DFT results

GGA-PBEsol predicts that germanium at the nitrogen position (GeN) in Al$_3$NP$_2$ [Imm2, orthorhombic] (1 in 9) (remark: doubtful: the moment doesn't fit the electron count, so bands are partly filled on this k-mesh) has a total magnetization of the cell of 0.612 μ_B and a largest on-site spin moment of 0.128 μ_B.
vdW-DF-cx predicts that scandium at the strontium position (ScSr) in TiSr$_6$O$_8$ [Fm-3m, cubic] (1 in 12) (remark: doubtful) has a total magnetization of the cell of 0.139 μ_B and a largest on-site spin moment of 0.073 μ_B.
GGA-PBEsol gives carbon at the nitrogen position (CN) (site 2 of 4) in GaSc$_5$N$_6$ [Pmmm, orthorhombic] (1 in 24) (remark: doubtful) a total magnetization of the cell of 0.131 μ_B and a largest on-site spin moment of 0.042 μ_B.
r2SCAN meta-GGA predicts that aluminum at the iron position (AlFe) in SnFeNb$_6$ [Pm-3, cubic] (1 in 4) (remark: doubtful) has a total magnetization of the cell of 3.528 μ_B.
PBEsol0 predicts that a neutral sulfur vacancy defect (VS) (site 3 of 4) in W$_2$S$_2$SeTe [P3m1, trigonal] (36-atom cell) has a total magnetization of the cell of 0.000 μ_B and a largest on-site spin moment of 0.000 μ_B.
SCAN+rVV10 predicts that a neutral copper interstitial defect ($\mathrm{Cu_{i}}$) in Sn$_2$ZrHfS$_8$ [P2/m, monoclinic] (24-atom cell) (remark: doubtful) has a total magnetization of the cell of 0.406 μ_B and a largest on-site spin moment of 0.055 μ_B.
r2SCAN meta-GGA predicts that phosphorus at the sulfur position (PS) in MnAg$_2$GeS$_4$ [I-4, tetragonal] (1 in 16) has a total magnetization of the cell of 1 μ_B and a largest on-site spin moment of 4.300 μ_B.
r2SCAN+rVV10 predicts that a neutral Re vacancy in Rb2ReBr6 [Fm-3m] (36-atom cell) (remark: not the ground state; doubtful: the moment doesn't fit the electron count, so bands are partly filled on this k-mesh) has a total magnetization of the cell of 11.44 μ_B and a largest on-site spin moment of 2.025 μ_B.
optB88-vdW predicts that a neutral magnesium vacancy defect (VMg) in Zn$_2$MgO$_3$ [I-4m2, tetragonal] (30-atom cell) has a total magnetization of the cell of 2 μ_B and a largest on-site spin moment of 0.292 μ_B.
r2SCAN+rVV10 gives chlorine at the bromine position (ClBr) (5-fold site) in FeNa$_2$Br$_4$ [Cmmm, orthorhombic] (6.25% Cl) a total magnetization of the cell of 16 μ_B and a largest on-site spin moment of 3.637 μ_B.
r2SCAN+rVV10 gives cadmium at the copper position (CdCu) in MnCu$_2$GeS$_4$ [I-42m, tetragonal] (1 in 8) a total magnetization of the cell of 19.02 μ_B and a largest on-site spin moment of 4.229 μ_B.
r2SCAN meta-GGA gives indium at the silicon position (InSi) (site 3 of 4) in 8H-silicon carbide [P6$_3$mc, hexagonal] (12.5% In) (remark: doubtful) a total magnetization of the cell of 0.235 μ_B and a largest on-site spin moment of 0.155 μ_B.
r2SCAN+rVV10 gives W$_4$SiSe$_7$ [Cm, monoclinic] (far pair) (remark: doubtful: the moment doesn't fit the electron count, so bands are partly filled on this k-mesh) a total magnetization of the cell of 1.341 μ_B and a largest on-site spin moment of 0.223 μ_B.
GGA-PBEsol predicts that copper at the magnesium position (CuMg) (next to 3 S and 1 Te) in Zn$_3$MgS$_2$Te$_2$ [P3m1, trigonal] (1 in 6) (remark: doubtful) has a total magnetization of the cell of 0.169 μ_B and a largest on-site spin moment of 0.035 μ_B.
GGA-PBEsol predicts that a neutral fluorine vacancy defect (VF) in InCsF$_3$ [R-3, rhombohedral] (30-atom cell) (remark: doubtful) has a total magnetization of the cell of 0.125 μ_B and a largest on-site spin moment of 0.022 μ_B.
mBJ gives bismuth at the silicon position (BiSi) (6-fold site) in BaSi$_4$O$_9$ [P-6c2, hexagonal] (1 in 8) a total magnetization of the cell of 1 μ_B, a largest on-site spin moment of 0.180 μ_B and a median energy of optical transitions of 13.09 eV.
PBEsol+SOC predicts that cadmium at the copper position (CdCu) in ZnCu$_2$I$_4$ [I-42m, tetragonal] (1 in 10) (remark: doubtful: the moment doesn't fit the electron count, so bands are partly filled on this k-mesh) has a total magnetization of the cell of 0.741 μ_B, a largest on-site spin moment of 0.201 μ_B and a max. abs. orbital moment on a single atom of 0.002 μ_B.
LDA+U predicts that nitrogen at the oxygen position (NO) in plutonium oxyfluoride [P4/nmm, tetragonal] (1 in 8) has a total magnetization of the cell of 39 μ_B and a largest on-site spin moment of 4.285 μ_B.
GGA-PBEsol predicts that the neutral oxygen self-interstitial ($\mathrm{O_{i}}$) in ZrMgGe$_2$O$_7$ [C2, monoclinic] (33-atom cell) has a total magnetization of the cell of 2 μ_B and a largest on-site spin moment of 1.191 μ_B.
N12 gives a neutral Sb vacancy (site 5 of 7) in InGa3Al3Sb7 [P1] (28-atom cell) (remark: doubtful) a total magnetization of the cell of 0.411 μ_B and a largest on-site spin moment of 0.032 μ_B.
DFT-LDA gives nitrogen at the oxygen position (NO) in AlKC$_2$O$_6$ [R-3, rhombohedral] (4.17% N) a total magnetization of the cell of 1 μ_B and a largest on-site spin moment of 0.863 μ_B.
N12 gives cadmium at the thallium position ($\mathrm{Cd_{Tl}}$) in TlGeVCl$_6$ [P312, trigonal] (25% Cd) a total magnetization of the cell of 9.001 μ_B and a largest on-site spin moment of 2.092 μ_B.
GGA-PBEsol predicts that a neutral antimony vacancy defect (VSb) (site 2 of 2) in Cs$_4$Sb$_2$O$_5$ [Cm, monoclinic] (44-atom cell) has a total magnetization of the cell of 1.047 μ_B and a largest on-site spin moment of 0.829 μ_B.
WC gives cobalt at the mercury position (CoHg) in zinc-blende mercury selenide (6.25% Co) a total magnetization of the cell of 2.927 μ_B and a largest on-site spin moment of 2.284 μ_B.
DFT-LDA gives Hg substituting for Al in Al2O3 [Pbcn] (1 in 16) a total magnetization of the cell of 1 μ_B and a largest on-site spin moment of 0.223 μ_B.
GGA-PBEsol gives antimony at the selenium position (SbSe) in B4 magnesium selenide (1 in 24) a total magnetization of the cell of 1 μ_B and a largest on-site spin moment of 0.320 μ_B.
vdW-DF2 predicts that V substituting for Mo in Sr2CaMoO6 [P21/c] (1 in 4) has a total magnetization of the cell of 1 μ_B and a largest on-site spin moment of 0.233 μ_B.
HLE17 gives germanium at the arsenic position (GeAs) in AsOF [Cc, monoclinic] (1 in 12) a total magnetization of the cell of 1.003 μ_B.
r2SCAN meta-GGA gives a neutral As vacancy (site 4 of 5) in In8P3As5 [P3m1] (48-atom cell) (remark: doubtful) a total magnetization of the cell of 0.333 μ_B and a largest on-site spin moment of 0.032 μ_B.
r2SCAN+D3(BJ)-ATM predicts that Ge substituting for As in InAl2P2As [P63mc] (1 in 8) (remark: doubtful: the moment doesn't fit the electron count, so bands are partly filled on this k-mesh) has a total magnetization of the cell of 0.556 μ_B and a largest on-site spin moment of 0.121 μ_B.
r2SCAN meta-GGA predicts that a neutral O vacancy (next to 2 Ru) in Sr3TiRuO7 [I4mm] (48-atom cell) has a total magnetization of the cell of 8 μ_B and a largest on-site spin moment of 1.596 μ_B.
GGA-PBEsol predicts that a neutral Mg vacancy in MgCdHg2Se4 [P3m1] (32-atom cell) (remark: doubtful: the moment doesn't fit the electron count, so bands are partly filled on this k-mesh) has a total magnetization of the cell of 0.651 μ_B and a largest on-site spin moment of 0.059 μ_B.